[B2GP-PLYP-D3(BJ)//ωB97X-D3(BJ)] the gas-phase dissociative ionization e⁻ + RuF(CO)2 → RuF(CO) + CO⁺ + 2 e⁻ (remark: not checked against measurements): thermochemical onset at 0 K = 16.48 eV
[r2SCAN+rVV10 on rescaled r2SCAN geometries] Ni2Al3 [P-3m1, no. 164], interstitial C diffusion (remark: not checked against measurements): Em (3D diffusion, without ZPE) = 0.93 eV, Em for 3D diffusion (incl. r2SCAN ZPE) = 0.89 eV
[r2SCAN-D4//ωB97X-D3(BJ)] the gas-phase dissociative electron attachment e⁻ + IrCp2 → IrCp⁻ + Cp (remark: not checked against measurements): thermochemical onset at 0 K = 3.22 eV
[r2SCAN+rVV10 with HSE06 band edges] alpha-molybdenum ditelluride, F_{i} defect (remark: a lower state may be missing): highest stable charge q = 1 e, minimum stable charge q_min = -1 e
[rev-vdW-DF2] bare AlN(10-10), band of the symmetric N-C stretch of CH3 bonded to N (mixed with the rock of CH3 bonded to N; one mode per cell) at the reacting site after the step SiMe3(NMe2) → SiMe3* + NMe2*, A_cell = 0.9 nm² (remark: the product may have lower forms): harmonic vibrational wavenumber ν̃ = 956 cm⁻¹
[r2SCAN] ruthenium aluminide (RuAl) [Pm-3m, no. 221], under [100] uniaxial compressive stress: initial modulus of elasticity = 243 GPa
[PBEsol at r2SCAN's lattice] α-quartz silicon dioxide, B_{Si}-B_{Si} pair, q = -1, point group C1: ⟨d(B–O)⟩ (3 neighbors, defect B with the smaller minimum B–O distance) = 1.456 angstrom, average distance to 3 neighbouring O atoms from the defect B whose closest O is further away = 1.458 angstrom
[RPBE + defect scattering theory] pentatungsten trisilicide (W5Si3) [I4/mcm, no. 140], substitutional N (N_W) in the off-centre configuration, the 16k W site (remark: not checked against measurements; spin-orbit coupling would change it; another form has nearly the same energy): average residual resistivity per at.% over crystal directions, dilute limit = 52.2 μΩ cm per at.%
[ωB97M-V//ωB97X-D3(BJ)] gaseous Ta(NEt)Cl2, name: dichloro(ethylimido)tantalum (remark: not checked against measurements): adiabatic electron affinity = 1.47 eV
[DD-PBE0 on r2SCAN geometries] one extra Cu atom in organosilicate glass (SiCOH) with a 1:1 methyl:Si ratio, charge state 0, ground-state site in each structural model, averaged over models (remark: not checked against measurements; the glass is a bond-switching model): incorporation energy relative to an isolated Cu atom = 0.37 eV
[HSE06+D3(BJ)//r2SCAN+rVV10] a 2-atom Ru cluster on monolayer 1T-SnS2, unreacted with the surface (remark: the same calculation in r2SCAN+rVV10 missed its lab check; a much lower form may have been missed; rests on an intact structure that is metastable against reacting with the surface; its magnetic state differs between methods): energy of the heaped or upright form less the flat-lying form = -0.73 eV
[optB88-vdW//r2SCAN+rVV10] Ru(0001) with 1 ML of H in fcc hollow sites, reaction MoO2Cl2 → MoO2Cl* + Cl*, slab cell with a surface area of 1.01 nm² (remark: not checked against measurements): reaction energy to the adsorbed products relative to the separated reactants (annealed surface) = -0.16 eV
[transition-state theory on HSE06-D3(BJ)//r2SCAN+rVV10] a-Al2O3 with an OH site density of 7.2 sites/nm², reaction OH* + ethanedithiol → C2H5S2* + H2O (ethanedithiol = 1,2-ethanedithiol), 1.11 nm² slab cell, gas phase at 10 Pa (remark: r2SCAN+rVV10 missed its lab check on sticking probabilities; one patch of a glass that a learned potential made; the slab has a lower form): common logarithm of the net per-site reaction rate in s⁻¹ at 150 °C, competition from other reactions ignored = 3.6, common logarithm of the net per-site reaction rate in s⁻¹ at 250 °C, competition from other reactions ignored = 2.4, common logarithm of the net per-site reaction rate in s⁻¹ at 350 °C, competition from other reactions ignored = 1.7, common logarithm of the net per-site reaction rate in s⁻¹ at 450 °C, competition from other reactions ignored = 1.1
[RPBE//r2SCAN+rVV10] H-adsorbed Al(100) (θ = 9.4 H/nm², initially adsorbate-free surface), A = 1.27 nm² per surface cell (remark: r2SCAN+rVV10 missed its lab check on level shifts): work function = 4.13 eV, change in work function from the unmodified surface = -0.10 eV
[rev-vdW-DF2//r2SCAN+rVV10] bare Rh(111), reaction O2 → O* + O* (dissociative adsorption), 0.99 nm² cell (remark: r2SCAN+rVV10 missed its lab check on barriers; its electronic state is in doubt; r2SCAN+rVV10's magnetism here may be an artefact): activation barrier relative to the adsorbed state = 0.09 eV, ETS relative to separated reactants = -1.59 eV, reverse reaction barrier = 2.73 eV
[HISS] an O vacancy near the interface of amorphous SiO2 on amorphous InGaZnO4 (model 2), 1.8 Å into the amorphous SiO2 from interface 2, at a site bonded to 1 In + 1 Si (remark: one site in one model; one charge is only metastable; not converged with the cell's size; the same calculation in HSE06 missed its lab check): thermodynamic transition level ε(+2/+1) relative to the valence band maximum of amorphous InGaZnO4 = 3.95 eV
[r2SCAN + spin-orbit coupling + a Boltzmann size-effect model] C14 ScOs2, orientation-averaged, single crystal, diffuse surface scattering (p = 0) (remark: not checked against measurements; its bulk resistivity comes from a calculation that missed its lab check; the mean free path is too short for Boltzmann transport to be reliable): electrical resistivity at T = 295 K for a square cross-section interconnect line with 5 nm width = 152 uOhm cm, electrical resistivity at T = 295 K for a square cross-section interconnect line with 10 nm width = 136 uOhm cm, electrical resistivity at T = 295 K for a square cross-section interconnect line with 20 nm width = 129 uOhm cm, electrical resistivity at T = 295 K for a square cross-section interconnect line with 50 nm width = 125 uOhm cm
[BEEF-vdW on rev-vdW-DF2 geometries] clean W(110) single-crystal surface, ordered monolayer of the sulfonic acid C10H5F17O3S (R-SO3H → RSO3* + ½ H2, R = 1H,1H,2H,2H-perfluorodecyl) (remark: not checked against measurements; a small difference, which magnifies errors): ΔE_rxn per additional molecule for a coverage change from 2.36 to 2.83 nm⁻² (exothermic if negative) = -3.1 eV, ΔE_rxn per additional molecule for a coverage change from 2.83 to 3.54 nm⁻² (exothermic if negative) = -2.7 eV
[PBEsol (partly with r2SCAN force constants) + T-matrix and Boltzmann transport] bixbyite In2O3 [Ia-3], Sn on In's site, S6-symmetric In site, charge +1, no free-carrier scattering, 1e20 defects/cm³ (remark: the same calculation in r2SCAN missed its lab check on dopants that give free carriers; the defect's scattering is probably a little low): lattice thermal conductivity κL at 200 K = 21.7 W/mK, lattice thermal conductivity κL at 400 K = 9.11 W/mK, lattice thermal conductivity κL at 600 K = 6.03 W/mK
[PBE0-D3(BJ)//ωB97X-D3(BJ)] gaseous CuF(OH)⁺, triplet, cation of: fluoro(hydroxo)copper (remark: the singlet is spin-contaminated, so the true gap is probably about twice this; a ground state's spin is unsure): Eel(S = 0) − Eel(S = 1) = 0.05 eV
[ωB97M-V//ωB97X-D3(BJ)] reactant complex (RC) of the protolysis NbI5(g) + N2H4(g) → Nb(NH2NH)I4(g) + HI(g), total electron spin 0 (remark: not checked against measurements): 298 K enthalpy referenced to the isolated reactants = -120.0 kJ mol⁻¹
[HSE06-D3(BJ)//r2SCAN+rVV10] dimer-reconstructed Si(100)-(2×1) surface with each dimer atom capped by one F, etch step (*Si)2(*SiF)Si• + Cl2(g) → (*Si)2(*SiF)SiCl + Cl(g) (the dangling bond taking Cl from Cl2), A = 1.18 nm² per surface cell (remark: not checked against measurements; other bonds change too; the path was followed in a higher electronic state): ΔE_des of the gaseous product = 1.79 eV
[transition-state theory on RPBE with PBEsol's prefactor] single Mo adatom at a close-packed step on vicinal Ta(110) (remark: the same calculation in r2SCAN+rVV10 missed its lab check on barriers): hop-over (roll-over) step-descent rate per path at 25 °C = 9.7e-22 s⁻¹, hop-over (roll-over) step-descent rate per path at 100 °C = 5.1e-15 s⁻¹, hop-over (roll-over) step-descent rate per path at 250 °C = 2.4e-07 s⁻¹, hop-over (roll-over) step-descent rate per path at 400 °C = 0.0042 s⁻¹
[LDA] anatase TiO2 with 1 N for O and 1 F for O in 8 formula units, lowest arrangement found, stress-free, space group Cmm2, the ideal anatase cell's axes a ≤ b (remark: the same calculation in r2SCAN+rVV10 missed its lab check): frequency of the soft mode polarized along a = 258 cm⁻¹, soft-mode frequency ωs in the b direction = 169 cm⁻¹, soft-mode frequency ωs in the c direction = 337 cm⁻¹, ratio of the soft-mode dielectric strength to the ionic permittivity along a = 0.44, soft-mode fraction of the ionic dielectric constant along b = 0.23, relative contribution of the soft mode to the lattice dielectric constant along c = 0.37